Computed values

r2SCAN+rVV10 predicts that substitutional Mg on the Al site at the 180° domain wall lying in the (21-30) plane of wurtzite AlN (IDB*, kink density 1 per 2.5 cells, wall displacement via kink migration, charge -1, wall coverage one defect per 82 Å²) (remark: not checked against measurements; uncorrected for its images' field, which can attract the wall) has a binding energy of the defect to the domain wall, positive for attraction of 0.069 eV and a defect energy offset between the two domains, magnitude of 0.000 eV.